Crystal, Symmetry, System, Functional, Remark, Result
chalcopyrite CdGeAs2, -, "Ru atom occupying a Ge lattice site, 10% Ru-doped", HSE06, -, unit-cell parameter a 5.966 Å; lattice constant c 11.33 Å; avg. dopant–NN distance (4 neighbors) 2.352 Å; change in average atomic volume -0.505 %
MnIr2Co, P4/mmm, "V substituting for Mn, 1 in 8", r²SCAN, "doubtful: the cells may be in different spin or electronic states, so their differences needn't come from the stated change", unit-cell parameter a 3.848 Å; lattice constant c 3.561 Å; avg. dopant–NN distance (12 neighbors) 2.630 Å; change in average atomic volume -0.872 %
Y5PtAu4, P4/mmm, -, r²SCAN, -, unit-cell parameter a 3.581 Å; lattice constant c 17.66 Å; density 10.46 g/cm^3; ⟨dNN⟩ 3.075 Å; min. internuclear distance 3.039 Å
Cd5ZnS6, Pm, -, r²SCAN, -, unit-cell parameter a 7.103 Å; b lattice parameter 4.085 Å; lattice constant c 10.06 Å
triclinic BiTeO4, P1, "I atom occupying a Te lattice site (3-fold site), 1/8 substitution", r²SCAN, -, unit-cell parameter a 5.623 Å; b lattice parameter 7.016 Å; lattice constant c 10.05 Å; avg. dopant–NN distance (3 neighbors) 1.914 Å; change in average atomic volume 1.111 %
BaAg2Sb2, Cmme, -, r²SCAN, -, unit-cell parameter a 6.838 Å; b lattice parameter 6.849 Å; lattice constant c 11.67 Å
tetragonal CaCu8As4, I4/m, -, r²SCAN, -, unit-cell parameter a 10.27 Å; lattice constant c 3.832 Å; density 6.970 g/cm^3; ⟨dNN⟩ 2.509 Å; min. internuclear distance 2.448 Å
monoclinic Pb8S5Se3, Cm, -, r²SCAN, -, unit-cell parameter a 18.66 Å; b lattice parameter 4.278 Å; lattice constant c 14.20 Å; conventional-cell β 128.5 °
Fe3Ge, Fm-3m, "Sn substituting for Fe (next to 4 Fe and 4 Ge), 1 in 24", r²SCAN, -, unit-cell parameter a 5.834 Å; avg. dopant–NN distance (8 neighbors) 2.701 Å; change in average atomic volume 4.332 %
tetragonal Cu2ZnGeTe4, I-42m, "Si atom occupying a Ge lattice site, 1/4 substitution", r²SCAN, -, unit-cell parameter a 6.020 Å; lattice constant c 11.94 Å; avg. dopant–NN distance (4 neighbors) 2.568 Å; change in average atomic volume -0.583 %
rhombohedral CaMgSbI, R-3m, -, HSE06+D3, -, unit-cell parameter a 4.604 Å; lattice constant c 43.89 Å; density 3.872 g/cm^3; ⟨dNN⟩ 2.987 Å; mean interlayer d-spacing 14.63 Å
Sc2C, P-3m1, "Sb substituting for Sc, 1 in 18", r²SCAN, -, unit-cell parameter a 3.324 Å; lattice constant c 5.589 Å; avg. dopant–NN distance (3 neighbors) 2.574 Å; change in average atomic volume -1.212 %
monoclinic TiVSi4, C2/m, -, r²SCAN, -, unit-cell parameter a 13.21 Å; b lattice parameter 3.460 Å; lattice constant c 7.086 Å
tetragonal Ba2UCuO6, I4/m, -, PBEsol, -, unit-cell parameter a 5.697 Å; lattice constant c 8.963 Å
monoclinic Cs2PuO2Cl4, C2/m, "N atom occupying an O lattice site, 25% N-doped", PBEsol, -, unit-cell parameter a 12.26 Å; b lattice parameter 7.330 Å; lattice constant c 6.020 Å; mean shortest interatomic distance from the doping site 1.710 Å; change in average atomic volume -0.195 %
orthorhombic Co2NiCuAl4, Pmm2, "Ir atom occupying a Co lattice site (site 1 of 2), 1/8 substitution", r²SCAN, -, unit-cell parameter a 2.840 Å; b lattice parameter 4.088 Å; lattice constant c 8.216 Å; avg. dopant–NN distance (8 neighbors) 2.540 Å; change in average atomic volume 1.372 %
tetragonal Zr2TiGa2, P4/mbm, -, PBEsol, -, unit-cell parameter a 7.007 Å; lattice constant c 3.745 Å; density 6.678 g/cm^3; ⟨dNN⟩ 2.643 Å; min. internuclear distance 2.516 Å
L12 Ni3Fe, Pm-3m, "Ti atom occupying a Fe lattice site, 11.1% Ti-doped", PBEsol, -, unit-cell parameter a 3.497 Å; avg. dopant–NN distance (12 neighbors) 2.500 Å; change in average atomic volume 0.821 %
D019 WIr3, P63/mmc, "Pd substituting for W, 1 in 6", PBEsol, -, unit-cell parameter a 5.490 Å; lattice constant c 4.390 Å; avg. dopant–NN distance (12 neighbors) 2.751 Å; change in average atomic volume -0.062 %
cubic Ba2RuFeO6, Fm-3m, "Ir atom occupying a Fe lattice site, 1/4 substitution", PBEsol, not the ground state, unit-cell parameter a 7.949 Å; avg. dopant–NN distance (6 neighbors) 1.996 Å; change in average atomic volume 0.418 %
monoclinic RbIn5S8, C2/m, "As atom occupying a S lattice site (site 4 of 4), 1/16 substitution", r²SCAN, -, unit-cell parameter a 19.30 Å; b lattice parameter 3.903 Å; lattice constant c 9.269 Å; avg. dopant–NN distance (3 neighbors) 2.728 Å; change in average atomic volume 0.983 %
tetragonal NbMoO5, P4/nmm, -, r²SCAN, doubtful, unit-cell parameter a 6.998 Å; lattice constant c 4.003 Å; ⟨dNN⟩ 1.801 Å
hexagonal Ta2N, P-31m, "Ag atom occupying a Ta lattice site, 1/18 substitution", r²SCAN, -, unit-cell parameter a 5.302 Å; lattice constant c 4.932 Å; avg. dopant–NN distance (3 neighbors) 2.402 Å; change in average atomic volume 0.729 %
Y3AuZn2, P4/mmm, -, r²SCAN, -, unit-cell parameter a 3.574 Å; lattice constant c 10.67 Å
Hf3Zr4TaN8, P3m1, -, r²SCAN, -, unit-cell parameter a 3.135 Å; lattice constant c 21.91 Å
Y3Zn2Ga, P-3m1, -, r²SCAN, -, unit-cell parameter a 5.040 Å; lattice constant c 6.184 Å; density 5.703 g/cm^3; ⟨dNN⟩ 3.031 Å; min. internuclear distance 3.011 Å
MnFe5Pd2, Cmmm, -, r²SCAN, -, unit-cell parameter a 8.330 Å; b lattice parameter 8.446 Å; lattice constant c 3.003 Å
orthorhombic FeNiB, Pnma, "C atom occupying a B lattice site, 1/8 substitution", r²SCAN, -, unit-cell parameter a 5.547 Å; b lattice parameter 3.081 Å; lattice constant c 6.305 Å; avg. dopant–NN distance (9 neighbors) 2.174 Å; change in average atomic volume -0.595 %
monoclinic InAlSb2, Pm, "Ga atom occupying an In lattice site (site 3 of 3), 1/12 substitution", r²SCAN, -, unit-cell parameter a 7.766 Å; b lattice parameter 4.484 Å; lattice constant c 10.98 Å; avg. dopant–NN distance (4 neighbors) 2.679 Å; change in average atomic volume -0.798 %
monoclinic Mg2V2O7, C2/c, "Cu atom occupying a Mg lattice site, 1/8 substitution", r²SCAN, -, unit-cell parameter a 7.537 Å; b lattice parameter 8.248 Å; lattice constant c 10.12 Å; avg. dopant–NN distance (5 neighbors) 2.000 Å; change in average atomic volume -0.015 %
MgTiCu4, F-43m, -, r²SCAN, -, unit-cell parameter a 6.874 Å
rhombohedral La2NiTiO6, R-3, -, HSE06, not the ground state, unit-cell parameter a 5.580 Å; lattice constant c 13.35 Å; density 6.649 g/cm^3; ⟨dNN⟩ 2.043 Å; min. internuclear distance 1.942 Å